Calculated properties

Formula, Space group, System, Method, Remark, Result
Ca₄Hf₃O₁₀, No. 139, constrained to the Sr₄Hf₃O₁₀ lattice, PBEsol, -, hole mass (harmonic mean over directions) 1.363 m_e
Mg2PbF6, P-31m, -, mTASK, doubtful, hole mass (harmonic mean over directions) 1.246 m_e
Fr3KBr4, Cmmm, +3% uniaxial strain along [010], v2-sregTM, doubtful, hole mass (harmonic mean over directions) 1.509 m_e
Ba₂InO₃Br, No. 129, -, MS1, -, hole mass (harmonic mean over directions) 0.863 m_e
Cs2Ag2ZrSe4, C222, -, PBEsol, doubtful, hole mass (harmonic mean over directions) 1.072 m_e
BaPdO₃, No. 186, constrained to the CaPdO₃ lattice, AM05, doubtful, hole mass (harmonic mean over directions) 3.024 m_e
monoclinic NiWO₄, -, at 4 GPa, PBEsol, doubtful: the gap is so narrow that the bands may be inverted, hole mass (harmonic mean over directions) 1.507 m_e
B₂PAs, No. 122, +1.6% axial strain along [001] at fixed cross-section, r2SCAN+rVV10, -, "hole mass (harmonic mean over directions) 0.248 m_e; energy relative to the unstrained cell 3.145 meV/atom; uniaxial stress, positive in tension 5.134 GPa"
SrMgO₄, No. 5, -, r²SCAN, -, hole mass (harmonic mean over directions) 1.831 m_e; median energy of the optical transitions 10.15 eV
C₃H₉Br₂ISe, No. 15, -, r²SCAN, doubtful, hole mass (harmonic mean over directions) 9.177 m_e
KNaSrCaI6, R3, -, r²SCAN, -, hole mass (harmonic mean over directions) 0.938 m_e
Fr2KAlCl6, Fm-3m, -, SCAN, doubtful, hole mass (harmonic mean over directions) 2.522 m_e